{"compound": "aqueous-phase deprotonation reaction [Co(NH3)(H2O)5]²⁺ → [Co(NH3)(OH)(H2O)4]⁺ + H⁺", "method": "ωB97M-V/SMD//B3LYP-D4 with 12 explicit outer waters", "remark": "this method missed its lab check; the method's mean absolute error on like measurements is 1.6 log units; a structure keeps a stray imaginary mode", "−log₁₀ Ka (T = 25 °C)": 8.5, "standard Gibbs free energy of reaction at 25 °C [kJ mol⁻¹]": 48.8}
{"compound": "O vacancy at the 180° domain wall on (010) in polar orthorhombic (Pca2₁) HfO2", "system": "no sign change of the tetragonal X2⁻ mode, polar layers in register, net charge +2, defect at fractional position (0.25, 0.75, 0.25) of the nonpolar parent, O site with CN = 3, wall area 53 Å² per defect, wall migration by the shift-inside path (O stays in its cation tetrahedron)", "method": "HSE06 on r2SCAN+rVV10 geometries", "remark": "not checked against measurements", "clean-wall barrier for an equal wall area [eV]": 0.254}
{"compound": "amorphous indium zinc oxide (In:Zn = 1:5 in atomic ratio) with interstitial fluorine", "system": "at a site where it rests at charge -1 as a fluoride ion, with F bonded to Zn at 2.03 Å, Zn at 2.13 Å, Zn at 2.46 Å, Zn at 2.47 Å, In at 2.63 Å, Fermi level at the conduction band minimum, against ½F2", "method": "HSE06", "remark": "a learned potential made the glass; not checked against measurements; one site in one model; includes a lasting rearrangement of the glass", "formation energy in charge state -1 [eV]": -2.59}
{"compound": "monoclinic indium gallium zinc oxide", "space_group": "P2/m", "system": "Ga-site Hg, Ga and Zn ordered in rows, charge 0, spin 1/2, about Cs symmetry, nucleus: O with 2 Zn at 1.94 Å, 1 Ga at 2.02 Å and 1 Hg at 2.20 Å, 2.72 Å from the atom with the most spin", "method": "HSE06", "principal component of A(¹⁷O) with the smallest absolute value [MHz]": 3.47, "intermediate-magnitude principal value of the ¹⁷O hyperfine tensor [MHz]": 3.49, "¹⁷O principal hyperfine coupling constant (largest in magnitude) [MHz]": -64.6, "core correction A1c to the ¹⁷O Fermi-contact hyperfine coupling [MHz]": 19.4}
{"compound": "non-crystalline In-Ga oxide of metal composition In:Ga = 1:5", "system": "O atom (bonded to 3 Ga at 1.84 to 2.24 Å), pristine, quenched model 2", "method": "LAK on r2SCAN geometries", "remark": "such values missed their lab check; a learned potential made the glass", "C_Q (e²qQ/h) of ¹⁷O [MHz]": 4.70}
{"compound": "Ru(0001), with a quarter layer of O in hcp hollows (2×2)", "system": "C atom (bonded to 3 H and Hf) of intact adsorbed HfCp2Me2, coverage 0.99 per nm²", "method": "r2SCAN on r2SCAN+rVV10 geometries", "remark": "at best metastable, as a reacted form is lower; the hole is probably overscreened in this small cell", "q_Bader(C) with the core hole (hole charge included) [e]": -1.22, "number of electrons gained by the adsorbate on core-hole formation from Bader analysis, which overestimates the charge transfer": 0.60}
{"compound": "MgCp2 adsorbed on bare MgO(100)", "system": "adsorbed as the whole molecule, 0.71 per square nanometre", "method": "RPBE-D3//r2SCAN+rVV10", "remark": "not checked against measurements", "E_slab+ads − E_slab − E_ads,free [eV]": -0.64}
{"compound": "Cl-terminated Si(100)-(2×1) (one Cl per dimer atom)", "system": "etch step Cl2(g) → Cl (on a further Si) + Cl (on a further Si), with the surface's Si-Si parted (the first reaction of Cl2 near the C-Si back bond of (*Si)2CCl2; once the site has reacted with 1 Cl2; C in place of the reacting Si atom), cell area 1.18 nm²", "method": "rev-vdW-DF2//r2SCAN+rVV10", "remark": "r2SCAN+rVV10 missed its lab check on barriers; another bond may react more easily; includes the strain of a crowded layer", "activation energy from the adsorbed state [eV]": 0.56, "ΔETS vs. isolated reactants [eV]": 0.34, "Ea,rev [eV]": 1.90, "Ea,overall (largest value of later-state energy minus earlier-state energy) [eV]": 0.56}